Relaxed structures from a DFT study of an O vacancy near the interface of amorphous Al2O3 on monolayer MoS2

They can include metastable forms and reference structures, such as a clean host or a free molecule. Learned potentials proposed many of the starting structures, and made any amorphous part.

A periodic cell (Al60H8Mo16O93S32), relaxed in HSE06+D3(BJ):
209
Lattice="12.6898 0 0 0 10.9897 0 0 0 19.6064" pbc="T T T"
S 0.244 1.887 1.534
S 3.476 1.874 1.498
S 6.632 1.873 1.496
S 9.795 1.875 1.492
S 1.858 4.622 1.478
S 5.044 4.624 1.491
S 8.209 4.63 1.486
S 11.383 4.629 1.452
S 0.277 7.38 1.476
S 3.465 7.366 1.489
S 6.63 7.374 1.503
S 9.793 7.383 1.5
S 1.891 10.121 1.526
S 5.054 10.114 1.503
S 8.214 10.119 1.509
S 11.352 10.12 1.519
Mo 1.878 0.983 3.039
Mo 5.049 0.96 3.037
Mo 8.207 0.962 3.046
Mo 0.252 3.736 3.024
Mo 3.457 3.706 3.029
Mo 6.626 3.705 3.033
Mo 9.816 3.725 3.019
Mo 5.042 6.449 3.034
Mo 11.388 6.447 3.03
Mo 1.864 6.462 3.017
Mo 8.214 6.454 3.032
Mo 0.264 9.205 3.03
Mo 3.473 9.189 3.037
Mo 6.634 9.202 3.047
Mo 11.37 0.961 3.05
Mo 9.793 9.21 3.058
S 1.862 10.115 4.53
S 0.278 1.901 4.573
S 3.469 1.88 4.56
S 6.625 1.88 4.579
S 9.791 1.901 4.571
S 1.858 4.633 4.557
S 5.037 4.617 4.571
S 8.221 4.619 4.564
S 11.38 4.644 4.572
S 0.281 7.37 4.559
S 3.449 7.357 4.569
S 6.628 7.362 4.578
S 9.807 7.363 4.571
S 5.045 10.119 4.58
S 8.209 10.125 4.594
S 11.387 10.123 4.587
H 2.096 10.563 6.547
H 8.417 6.924 6.737
H 9.387 2.274 7.238
H 3.334 2.298 7.28
O 2.371 2.584 7.329
O 11.46 3.528 7.384
O 2.39 10.826 7.432
O 11.767 6.559 7.718
O 8.588 6.843 7.684
O 10.64 9.108 7.65
O 4.828 1.985 7.815
O 12.453 0.615 7.891
O 0.834 8.862 7.903
O 9.653 1.754 7.999
O 6.706 4.498 8.024
O 1.171 5.311 8.134
Al 10.318 7.511 8.144
Al 1.481 1.246 8.178
O 3.915 4.717 8.166
Al 12.108 4.881 8.165
Al 12.071 9.854 8.225
Al 0.862 7.113 8.335
Al 11.519 2.107 8.352
Al 5.318 3.555 8.434
O 2.813 7.531 8.371
Al 2.246 3.961 8.506
Al 2.592 9.334 8.487
O 4.632 9.866 8.464
Al 7.194 6.02 8.58
O 5.682 7.074 8.605
Al 5.252 0.575 8.742
Al 4.021 6.344 8.806
O 0.617 2.698 9.098
O 6.916 1.093 9.209
Al 8.631 1.475 9.421
Al 5.582 8.674 9.374
O 2.451 1.057 9.652
O 10.168 7.146 9.836
O 11.668 4.826 9.917
O 0.318 7.299 10.042
O 12.064 9.883 10.012
O 11.04 2.009 10.137
O 9.449 0.112 10.169
O 5.336 3.355 10.242
O 2.66 3.666 10.202
O 6.925 9.361 10.227
O 2.226 9.621 10.246
O 7.686 6.103 10.286
O 4.938 0.511 10.551
Al 1.597 2.281 10.64
O 3.79 6.072 10.57
O 8.118 2.631 10.69
Al 11.592 6.425 10.746
Al 11.325 0.289 10.838
Al 6.296 1.897 10.9
Al 11.726 3.419 10.944
O 4.728 8.493 10.897
Al 0.641 8.866 10.893
Al 3.183 0.112 10.959
Al 8.295 10.126 11.016
Al 4.047 4.352 11.134
Al 9.004 7.125 11.24
O 0.321 0.827 11.382
Al 3.504 7.487 11.648
O 9.241 8.822 11.668
Al 5.678 9.932 11.728
Al 6.915 5.557 11.758
O 0.533 3.18 11.874
O 7.135 0.161 12.006
Al 8.936 3.119 12.132
O 10.348 6.312 12.095
O 1.855 7.905 12.148
O 2.668 1.578 12.174
O 10.574 3.721 12.276
O 12.688 5.668 12.332
O 12.104 8.426 12.309
O 5.439 4.903 12.363
O 3.951 10.271 12.4
O 10.708 10.807 12.483
O 6.011 2.296 12.667
O 3.011 4.238 12.672
O 7.774 6.81 12.657
O 7.881 4.355 12.807
Al 0.844 1.429 12.937
Al 10.513 9.084 12.951
Al 0.526 7.21 13.065
O 8.911 1.776 13.224
Al 1.089 4.323 13.163
O 6.215 9.031 13.197
Al 11.074 5.197 13.314
O 4.086 7.035 13.304
Al 7.18 1.238 13.619
Al 10.363 0.955 13.748
Al 3.296 2.631 13.65
Al 6.169 3.827 13.774
Al 3.166 10.724 13.836
O 1.428 10.885 13.787
Al 3.571 5.46 14.05
Al 8.239 5.753 13.975
O 12.04 1.468 14.064
O 1.543 2.728 14.161
Al 4.948 8.313 14.164
O 9.243 8.893 14.247
O 1.777 5.552 14.315
O 12.26 4.264 14.392
O 3.807 1.175 14.625
O 4.458 3.817 14.598
O 9.861 5.699 14.583
O 12.428 6.987 14.623
Al 7.476 9.222 14.638
O 6.962 10.951 14.83
O 7.012 2.639 14.852
O 6.832 5.353 14.921
O 3.662 9.385 14.896
O 11.649 9.584 14.898
Al 0.259 10.738 15.082
O 9.832 0.388 15.263
Al 12.65 2.653 15.369
O 6.087 8.222 15.494
Al 0.376 5.521 15.635
O 3.947 5.911 15.765
Al 12.466 8.165 15.946
Al 9.969 9.561 15.899
O 1.098 9.408 16.103
O 0.58 1.09 16.205
Al 10.127 6.302 16.316
Al 4.081 1.233 16.369
Al 2.811 9.371 16.437
O 8.223 9.521 16.401
Al 4.42 4.335 16.525
Al 6.869 2.481 16.561
O 11.088 2.616 16.566
O 0.776 3.863 16.599
O 10.762 7.968 16.551
Al 6.996 5.572 16.744
O 1.171 6.833 16.683
Al 7.132 10.885 16.678
Al 9.953 1.254 16.771
O 3.492 2.806 16.835
O 11.555 5.409 16.758
O 5.732 1.15 16.88
O 8.66 5.786 16.997
Al 2.856 6.528 17.045
O 3 0.02 17.139
O 8.199 1.438 17.147
O 6.105 3.99 17.068
Al 5.535 8.093 17.168
O 3.664 8.118 17.319
O 10.513 10.706 17.476
Al 1.366 0.59 17.665
Al 2.134 3.564 17.679
Al 11.72 3.916 17.709
O 5.993 6.576 17.711
O 6.021 9.725 17.759
O 3.106 4.996 17.893
H 11.285 10.561 18.048
H 5.538 10.132 18.484
O 0.319 10.56 18.547
O 1.665 2.109 18.591
H 0.962 2.234 19.266
H 0.586 10.068 19.321

A periodic cell (Al120H16Mo32O187S64, charge +2), relaxed in HSE06+D3(BJ):
419
Lattice="12.6898 10.9897 0 -12.6898 10.9897 0 0 0 19.6064" pbc="T T T"
S 0.406 1.751 1.629
S -4.332 4.486 1.564
S -1.152 4.488 1.559
S 2.011 4.484 1.576
S -5.917 7.229 1.574
S -2.752 7.24 1.564
S 0.433 7.235 1.551
S 3.616 7.225 1.562
S 6.778 7.231 1.578
S -10.66 9.973 1.582
S -7.493 9.975 1.569
S -4.33 9.978 1.571
S -1.184 9.981 1.584
S 2.032 9.979 1.581
S 5.2 9.979 1.569
S 8.361 9.977 1.575
S 11.501 9.976 1.591
S -9.08 12.729 1.566
S -5.913 12.728 1.569
S -2.741 12.729 1.578
S 0.411 12.746 1.635
S 3.611 12.734 1.573
S 6.776 12.73 1.569
S 9.945 12.727 1.573
S -7.497 15.473 1.568
S -4.326 15.476 1.571
S -1.146 15.478 1.573
S 2.01 15.473 1.599
S 5.187 15.473 1.572
S -2.749 18.231 1.574
S 0.435 18.222 1.561
S 3.612 18.211 1.568
Mo -2.74 3.581 3.103
Mo 0.424 3.59 3.128
Mo 3.605 3.568 3.106
Mo -4.328 6.313 3.104
Mo -1.154 6.323 3.088
Mo 2.02 6.323 3.097
Mo 5.19 6.309 3.11
Mo -9.072 9.05 3.106
Mo -5.91 9.064 3.111
Mo -2.75 9.065 3.118
Mo 0.417 9.059 3.096
Mo 3.619 9.051 3.102
Mo 6.78 9.065 3.114
Mo 9.938 9.066 3.127
Mo -10.666 11.819 3.106
Mo -7.5 11.811 3.105
Mo -4.332 11.809 3.107
Mo -1.165 11.804 3.125
Mo 2.026 11.82 3.111
Mo 5.191 11.812 3.108
Mo 8.356 11.811 3.108
Mo 11.522 11.805 3.123
Mo -5.914 14.559 3.11
Mo -2.737 14.57 3.111
Mo 0.426 14.579 3.146
Mo 3.606 14.559 3.119
Mo 6.776 14.56 3.11
Mo -4.327 17.303 3.111
Mo -1.153 17.314 3.099
Mo 2.021 17.312 3.11
Mo 5.19 17.298 3.114
Mo 0.416 20.049 3.102
S -4.324 4.485 4.647
S -1.163 4.518 4.633
S 2.023 4.502 4.647
S -5.91 7.229 4.648
S -2.735 7.228 4.637
S 0.43 7.232 4.633
S 3.604 7.226 4.644
S 6.775 7.229 4.65
S -10.677 9.966 4.605
S -7.498 9.98 4.646
S 2.014 9.962 4.603
S 5.19 9.98 4.647
S -9.081 12.725 4.636
S -5.917 12.726 4.648
S -2.747 12.735 4.638
S 3.612 12.722 4.643
S 6.774 12.729 4.649
S 9.943 12.741 4.635
S -7.501 15.467 4.649
S -1.165 15.51 4.644
S -2.737 18.219 4.646
S 0.431 18.225 4.644
S 0.43 1.744 4.652
S -4.331 9.981 4.656
S -1.155 9.969 4.653
S 8.356 9.986 4.661
S 0.432 12.726 4.662
S -4.327 15.472 4.652
S 2.027 15.492 4.664
S 5.194 15.47 4.654
S 3.608 18.218 4.652
S -1.156 20.965 4.657
H 1.998 10.642 6.616
H -10.715 10.666 6.617
H -4.325 6.992 6.782
H -4.356 17.948 6.773
H -3.814 12.609 6.948
H 8.885 12.578 6.957
O -1.276 3.464 7.301
H 3.222 13.264 7.35
O -1.263 14.444 7.293
O 2.249 2.614 7.393
H -9.485 13.276 7.353
O 2.263 13.588 7.389
O -10.455 10.903 7.515
O 2.248 10.883 7.517
O -1.011 6.493 7.739
O -4.141 6.883 7.722
O -2.11 9.088 7.705
O -1.018 17.488 7.737
O -4.155 17.866 7.712
O -2.105 20.09 7.662
O -0.379 0.627 7.822
O -0.376 11.606 7.827
O -3.331 12.534 7.77
O 9.369 12.516 7.779
O -7.951 13.036 7.808
O 4.754 13.031 7.795
O 0.746 8.851 7.906
O 0.749 19.847 7.89
Al -1.566 12.946 8.034
O -6.005 15.552 8.03
O 6.685 15.562 7.994
O 3.924 15.804 8.047
Al -1.564 1.968 8.054
O 3.923 4.816 8.069
O 1.102 5.307 8.07
O 1.107 16.298 8.05
Al -0.645 4.786 8.18
Al -2.419 7.485 8.205
Al -0.638 15.781 8.152
Al -2.436 18.495 8.165
Al -0.683 20.849 8.231
Al 1.282 1.326 8.274
Al 0.754 7.091 8.319
O 2.746 7.562 8.333
Al -0.683 9.847 8.254
Al 1.292 12.299 8.264
Al 0.77 18.09 8.297
O 2.743 18.555 8.326
Al 2.297 4.088 8.412
O -8.126 9.913 8.429
O 4.604 9.908 8.434
Al -7.391 14.598 8.409
Al 5.309 14.6 8.382
Al 2.302 15.072 8.396
Al 2.483 9.345 8.493
Al -10.197 9.362 8.481
Al -5.537 6.081 8.606
O 5.655 7.149 8.602
O -7.04 7.154 8.572
Al -5.538 17.067 8.627
Al -7.497 11.607 8.705
Al 5.215 11.603 8.697
Al 4.002 17.419 8.742
Al 4.002 6.431 8.764
O -5.836 12.088 9.162
O 6.873 12.068 9.159
O 0.484 2.725 9.265
O 0.509 13.717 9.254
Al -7.166 8.739 9.359
Al 5.548 8.742 9.383
Al -4.085 12.417 9.412
Al 8.624 12.397 9.426
O -10.383 12.098 9.713
O 2.308 12.071 9.711
O -2.013 1.91 9.794
O -1.992 12.907 9.777
O -1.087 4.696 9.904
O -2.55 7.14 9.904
O -1.074 15.699 9.882
O -2.58 18.187 9.873
O 0.234 7.263 10.03
O 0.241 18.254 10.01
O -0.647 20.917 10.028
O 2.706 3.805 10.101
O -0.643 9.927 10.051
O 2.733 14.791 10.085
O -10.549 9.653 10.245
O -3.36 10.985 10.174
O 9.331 10.955 10.19
O -7.388 14.404 10.211
O 5.328 14.412 10.184
O -5.076 6.187 10.316
O 6.893 9.322 10.313
O -5.828 9.368 10.252
O 2.159 9.631 10.262
O -5.072 17.178 10.339
O 3.752 6.168 10.523
O -7.829 11.545 10.511
O 4.869 11.562 10.497
O 3.777 17.151 10.504
Al 1.704 2.495 10.636
Al 1.737 13.475 10.611
Al -0.841 14.025 10.644
Al -0.867 3.035 10.681
Al -1.14 6.28 10.742
O 8.041 13.542 10.668
O -4.648 13.564 10.66
Al -1.166 17.311 10.654
Al -1.61 11.24 10.786
Al 11.078 11.223 10.798
Al 6.238 12.921 10.842
O -8.046 8.58 10.877
O 4.645 8.587 10.891
Al 0.564 8.801 10.919
Al -9.561 11.131 10.937
Al 3.159 11.112 10.93
Al -6.456 12.919 10.853
Al 0.572 19.807 10.882
Al 4.044 4.466 11.103
Al -4.481 10.068 11.102
Al 4.091 15.458 11.078
Al 8.236 10.056 11.164
Al -3.715 7.094 11.306
Al -3.716 18.112 11.317
O -0.214 1.185 11.396
O -0.203 12.174 11.391
Al 3.418 7.565 11.612
Al 3.462 18.525 11.622
Al -7.07 9.967 11.726
O 0.585 3.296 11.835
Al -5.812 5.605 11.79
O -3.519 8.791 11.812
Al 5.646 9.93 11.764
O 0.606 14.28 11.805
Al -5.818 16.588 11.806
O 9.188 8.786 11.915
O 7.06 11.133 12.048
O -5.622 11.169 12.005
O -2.07 14.423 12.027
O -2.398 17.155 12.018
O -2.085 3.429 12.059
O -2.435 6.152 12.093
O 1.763 7.915 12.139
O -10.125 12.645 12.13
O 2.592 12.649 12.116
Al -3.81 14.1 12.069
Al 8.872 14.097 12.078
O 1.796 18.873 12.099
O 5.34 4.971 12.316
O -0.102 5.696 12.285
O 5.358 15.971 12.308
O -0.068 16.651 12.307
O -0.61 19.419 12.313
O -0.624 8.433 12.355
O -8.795 10.341 12.404
O 3.933 10.361 12.42
O -2.105 10.801 12.519
O 10.575 10.777 12.526
O 2.924 4.35 12.63
O -6.815 13.267 12.629
O 5.859 13.27 12.616
O 2.966 15.354 12.589
O -4.955 4.302 12.681
O -4.91 6.781 12.744
O -4.959 15.281 12.707
Al 0.722 12.57 12.84
O -4.884 17.744 12.769
Al 0.691 1.605 12.863
Al -2.162 9.087 13
Al 1.158 15.446 12.998
Al -1.663 15.888 12.963
Al 1.035 4.447 13.113
Al -1.712 4.874 13.077
Al 0.47 7.168 13.14
Al 0.49 18.186 13.077
Al -2.097 20.067 13.112
O -6.475 9.041 13.169
O 6.217 8.991 13.22
O -3.845 12.801 13.224
O 8.807 12.782 13.214
O 4.023 7.133 13.271
O 4.035 18.118 13.313
Al -5.579 12.237 13.584
Al 7.077 12.234 13.611
Al -9.507 13.691 13.625
Al 3.267 13.676 13.571
O -11.367 11.012 13.673
O 1.387 11.035 13.698
Al -2.342 12.035 13.717
Al 10.304 12.032 13.693
Al -6.658 14.804 13.674
Al 6.122 14.802 13.68
Al -9.632 10.795 13.813
Al 3.13 10.816 13.847
Al 3.461 5.574 13.977
Al 3.494 16.555 14.013
O -0.71 1.539 14.096
O 1.465 2.851 14.145
Al -4.54 5.702 14.094
Al -7.777 8.424 14.146
O -0.652 12.552 14.116
O 1.518 13.883 14.088
Al -4.551 16.629 14.089
O 1.619 5.853 14.161
Al 4.9 8.359 14.17
O -2.986 15.829 14.222
O 1.644 16.743 14.177
O -0.484 4.346 14.328
O -3.022 4.764 14.3
O -0.606 15.289 14.433
O -3.222 8.662 14.454
O 4.359 14.862 14.48
O 4.309 3.871 14.557
O 9.45 8.455 14.554
O -9.014 12.235 14.611
O 3.719 12.272 14.645
O -0.353 18.185 14.635
O -0.532 7.167 14.689
Al -5.183 9.154 14.714
Al 7.439 9.159 14.736
O -6.165 16.292 14.726
O -5.722 10.928 14.795
O 6.928 10.903 14.805
O -5.797 13.646 14.799
O 6.877 13.595 14.814
O 6.589 16.229 14.797
O -9.082 9.48 14.886
O 3.677 9.499 14.919
O -1.051 20.721 14.852
O -0.991 9.795 14.964
Al -12.492 10.956 15.02
Al 0.283 10.953 15.063
O 9.756 11.407 15.204
O -2.922 11.463 15.231
Al 0.156 13.788 15.339
Al -0.102 2.821 15.385
O 6.033 8.187 15.52
O -6.655 8.3 15.481
Al -2.06 15.353 15.603
Al 0.3 16.727 15.618
Al 0.077 5.639 15.668
O 3.824 5.999 15.711
O -4.193 6.552 15.701
Al -2.55 7.132 15.781
O 3.724 16.861 15.813
O -4.238 17.246 15.931
Al -2.696 18.116 15.934
Al -2.753 4.344 16.023
Al -0.138 8.387 16.001
Al -2.631 9.825 16.013
Al 10.03 9.797 16.023
Al -0.148 19.361 15.974
O 1.177 9.614 16.107
O 1.106 20.633 16.106
O 0.497 1.266 16.227
O -1.873 2.81 16.23
O 0.613 12.28 16.23
Al -8.715 12.315 16.345
O -1.956 13.829 16.343
Al 4.466 15.314 16.252
Al 4.298 4.398 16.432
O -1.659 5.676 16.391
O -4.42 9.631 16.406
O 8.234 9.599 16.401
Al 4.103 12.427 16.389
Al -5.904 16.759 16.436
O -1.54 16.794 16.356
O 0.684 4.101 16.503
Al -9.863 9.469 16.46
Al 2.874 9.56 16.485
Al -5.973 13.551 16.503
O 0.764 15.124 16.457
Al -5.562 5.501 16.577
Al -5.62 10.946 16.631
Al 7.081 11.029 16.63
Al 7.05 13.746 16.575
O 1.093 18.037 16.647
O 1.012 6.969 16.651
Al -2.909 12.415 16.695
Al 9.861 12.381 16.666
O -4.323 4.122 16.763
O -1.784 8.358 16.772
O -7.061 12.194 16.825
O -9.311 13.887 16.814
O 3.389 13.999 16.809
O -1.785 19.349 16.784
O 5.752 12.313 16.866
Al 2.717 6.632 16.979
O -6.67 15.121 16.964
O 8.175 12.424 17.132
O -4.628 12.539 17.108
O 5.947 15.075 17.052
Al 2.751 17.609 17.133
Al -7.077 8.085 17.171
Al 5.483 8.174 17.209
O -9.733 11.112 17.186
O 3.034 11.197 17.2
O -8.997 8.162 17.3
O 3.611 8.188 17.316
O -2.201 11.022 17.513
O 10.57 10.973 17.452
Al 1.987 3.711 17.574
O -6.333 6.654 17.636
Al 2.038 14.824 17.637
O 6.11 6.693 17.71
O -6.664 9.769 17.732
O 5.95 9.834 17.694
Al -11.378 11.705 17.657
Al 1.403 11.801 17.703
O 2.982 5.119 17.844
H 11.319 10.809 18.054
H -1.423 10.9 18.081
O 2.718 16.275 18.207
H -7.171 10.175 18.439
H 5.476 10.295 18.39
O 1.523 2.296 18.546
O -12.404 10.748 18.632
O 0.341 10.805 18.595
O 1.557 13.375 18.569
H 0.592 10.213 19.301
H 0.57 21.111 19.294
H 1.012 2.301 19.375
H 1.048 13.384 19.398
